{"compound": "3C-SiC", "space_group": "F-43m", "system": "Ru on Si's site, net spin 1 μB at charge +1 and 0 μB at charge 0", "method": "HISS", "remark": "such values missed their lab check", "emission FWHM at 0 K for electron capture in charge state +1 [eV]": 0.36, "emission linewidth at 0 K for hole capture by the 0 charge state [eV]": 0.35}
{"compound": "RuO2", "space_group": "P42/mnm", "system": "F trapped at a vacancy of O", "method": "PBEsol on rescaled r2SCAN geometries", "remark": "not checked against measurements; run without spin, though r2SCAN would give the crystal moments", "common logarithm of the vacancy content per matrix atom that puts half of the F in F–vacancy complexes at 100 °C": -79.8, "common logarithm of the vacancy content per matrix atom that puts half of the F in F–vacancy complexes at 400 °C": -44.0, "common logarithm of the vacancy content per matrix atom that puts half of the F in F–vacancy complexes at 800 °C": -27.4}
{"compound": "reaction Rh(EtCp)(cod)* → Rh(cyclo[C(CHCH3)CHCHCHCH])(cod)* + H* on Rh(111) precovered with 5.7 NH per nm²", "system": "1.57 nm² cell, cod: 1,5-cyclooctadiene", "method": "optB88-vdW//rev-vdW-DF2", "remark": "the same calculation in rev-vdW-DF2 missed its lab check on clean surfaces' barriers; it binds differently on the clean surface", "ΔEa,app (covered − clean), with gas-phase reference states [eV]": 1.37}
{"compound": "interstitial oxygen near the interface between amorphous HfO2 and the underlying amorphous InGaZn4O7", "system": "depth 0.1 Å in amorphous InGaZn4O7 measured from interface 2, 2 O bonds in the +2 charge state, 1 Ga + 1 Hf + 1 Zn bonds in the -2 charge state", "method": "r²SCAN", "remark": "one site in one model; the same calculation in HSE06 missed its lab check", "U_eff = E(q+1) + E(q−1) − 2E(q) at q = +1 [eV]": 1.42, "U_eff = E(q+1) + E(q−1) − 2E(q) at q = 0 [eV]": 0.29}